Calculations on an O atom (bonded to 2 Ga and 1 Zn; 3.50 Å from the defect) at interstitial H (charge -1; as a hydroxyl; nearest metals Zn at 2.3 Å, Ga at 2.4 Å, Zn at 2.6 Å, Ga at 2.7 Å and Zn at 2.7 Å) in amorphous InGaZnO4 with LAK on r2SCAN geometries (remark: such values missed their lab check; a learned potential made the glass; the structure isn't a minimum in HSE06; it may ionize in a larger cell; metals trap two of the electrons, and in HSE06 such forms are almost never as stable as charge +1; includes a lasting rearrangement of the glass) yield a C_Q(¹⁷O) of 4.61 MHz.
Calculations on an O atom (bonded to 1 In, 1 Ga and 1 Zn; to 1 In, 1 Ga and 2 Zn without the defect; 3.86 Å from the defect) at interstitial H (charge +1; as a hydroxyl; nearest metals Zn at 2.4 Å, Zn at 2.5 Å, Zn at 2.6 Å, Zn at 2.8 Å and Zn at 2.9 Å) in amorphous multicomponent oxide with In, Ga and Zn cations in a mole ratio of 1:3:6 with HSE06 on r2SCAN geometries (remark: such values missed their lab check; a learned potential made the glass; includes a lasting rearrangement of the glass) yield a C_Q(¹⁷O) of 3.30 MHz.
With DFT (r2SCAN), we obtain for an O atom (bonded to 3 In and 1 Zn; 2.44 Å from the defect) at interstitial H (charge +1; as a hydroxyl; nearest metals Zn at 2.2 Å, In at 2.5 Å, In at 2.6 Å, In at 2.7 Å and In at 2.9 Å) in amorphous In-Ga-Zn oxide (In:Ga:Zn = 10:1:1) (remark: such values missed their lab check; a learned potential made the glass) a C_Q(¹⁷O) of 3.04 MHz and an electric field gradient asymmetry parameter of 0.40.